First-principles data

compound & method & remark & activation barrier from the adsorbed reactant [eV] \\
\hline
decomposition of surface-bound CH$_3$C(CH$_3$)N to surface-bound CH$_3$C(CH$_2$)N and hydrogen adatom on Ni(111) & rev-vdW-DF2 & this method missed its lab check & 0.82 \\
the reaction Mo(C2H4)F5* → MoF5* + C2H4* on Mo(110) & RPBE//rev-vdW-DF2 & the top lies below the separated reactants or products & -0.01 \\